Calculated properties

crystal, space group, functional, result
Al4PdFe3, P2/m, r²SCAN, elastic stiffness constant C11 247 GPa; elastic stiffness constant C12 111 GPa; elastic stiffness constant C13 43.5 GPa; elastic stiffness constant C22 169 GPa; elastic stiffness constant C23 107 GPa; elastic stiffness constant C33 260 GPa
Ga2VTi, P4/mmm, r²SCAN, ω_p 3.92 eV; r.m.s. Fermi speed 4.83 ×10⁵ m/s; λ × ρ_0 16.1 ×10⁻¹⁶ Ω m²; lowest Drude plasma frequency 3.80 eV; maximum plasma frequency 4.16 eV; ρλ product along the best axis 15.1 ×10⁻¹⁶ Ω m²
Na2SbB3O8, P21/c, r²SCAN, ∂E_g/∂p 43.4 meV/GPa; theoretical band gap volume deformation potential -1.85 eV; modulus of hydrostatic compression 42.7 GPa
Cs4KZn3F12, Im-3m, r²SCAN, F 2p orbital occupancy per atom 5.8; occupied F 2p band centre relative to E_F -1.78 eV
NpCd2MgO6, P21/c, r²SCAN, formation energy per atom -2.34 eV/atom
CuC32N8Cl16, C2/m, r²SCAN+rVV10, ΔE_hull 150 meV/atom; cohesive energy (E_coh) 5.44 eV/atom; density ρ 2.25 g cm⁻³
ZnZr5Si3, P63/mcm, r²SCAN, theoretical band-gap energy 0.00 eV
TiLi5P3, C2/c, r²SCAN, m_e* 0.74 m_0
Pb3SeS2, C2/c, HSE06, theoretical band-gap energy 0.77 eV
platinum disulfide, R-3m, r²SCAN+rVV10, elastic stiffness constant C11 190 GPa; elastic stiffness constant C12 63.7 GPa; elastic stiffness constant C13 22.5 GPa; elastic stiffness constant C33 28.5 GPa; elastic stiffness constant C44 12.7 GPa; elastic stiffness constant C14 2.3 GPa
CuPd8Ge2, Immm, r²SCAN, imaginary part of the dielectric constant due to interband transitions at 0.5 eV 94; imaginary part of the dielectric constant due to interband transitions at 0.75 eV 54; imaginary part of the dielectric constant due to interband transitions at 1 eV 39; imaginary part of the dielectric constant due to interband transitions at 1.25 eV 34; imaginary part of the dielectric constant due to interband transitions at 1.5 eV 30; imaginary part of the dielectric constant due to interband transitions at 2 eV 19
PuRbTe2, R-3m, HSE06, "theoretical smallest direct band-gap energy E_g,dir 1.98 eV"